DFT results

The reaction Hf(NMe2)4 → C8H23HfN4* + H* (by C-H scission; Hf(NMe2)4 = tetrakis(dimethylamido)hafnium) at a full inhibitor layer of pyrrole (bound by pyrrole → C4H4N* + ½ H2; 4.7 per nm²) on W(110) (clean surface) (supercell area of 1.48 nm²) was studied in r2SCAN+rVV10 (remark: not checked against measurements; an unconfirmed saddle), where its apparent activation energy relative to the separated reactants equals 1.04 eV, its activation energy E_a referenced to the adsorbed state equals 2.15 eV and its E_TS(inhibited) − E_TS(uninhibited), each at its best site equals 4.66 eV.
The reaction Ru(tmm)(CO)3 → Ru(tmm)(CO)2* + CO* (Ru(tmm)(CO)3 = tricarbonyl(trimethylenemethane)ruthenium) at a full inhibitor layer of iodoethane (bound by EtI → C2H5* + I*; 2.7 per nm²) on bare Cu(111) (1.48 nm² cell) was studied in optB88-vdW//r2SCAN+rVV10 (remark: not checked against measurements; from a constrained structure, not a true saddle), where its apparent activation energy relative to the separated reactants equals 0.90 eV, its activation energy E_a referenced to the adsorbed state equals 1.43 eV and its E_TS(inhibited) − E_TS(uninhibited), each at its best site equals 0.94 eV.
The reaction [C4H9S]* + HfCp(OMe)3 → OMe* + [C4H9S]Hf(C5H5)(OMe)2 (HfCp(OMe)3 = (cyclopentadienyl)trimethoxohafnium) at a full inhibitor layer of butanethiol (bound by BuSH → C4H9S* + ½ H2; 5.7 per nm²) on Ru(0001) (clean surface) (supercell area of 1.57 nm²) was studied in rev-vdW-DF2//r2SCAN+rVV10 (remark: not checked against measurements; from a constrained structure, not a true saddle), where its apparent activation energy relative to the separated reactants equals 6.41 eV and its activation energy E_a referenced to the adsorbed state equals 6.86 eV.
Within ωB97M-V//r2SCAN+rVV10, the reaction [C2H3O2]* + Mo(MeCp)(CO)2(NO) → [C2H3O2]Mo(MeCp)(CO)(NO)* + CO (Mo(MeCp)(CO)2(NO) = dicarbonyl(methylcyclopentadienyl)(nitrosyl)molybdenum) at a full inhibitor layer of acetic acid (bound by AcOH + NH2* → C2H3O2* + NH3; 4.3 per nm²) on amorphous Si3N4 surface with 4.3 NH2 nm⁻² and 4.3 NH nm⁻² (supercell area of 1.16 nm²) (remark: not checked against measurements; an unconfirmed saddle; its edge-sharing tetrahedra may be unusually reactive; one patch of a glass that a learned potential made; the slab has a lower form) is found to have an apparent activation energy relative to the separated reactants of 1.01 eV and an activation energy E_a referenced to the adsorbed state of 2.02 eV.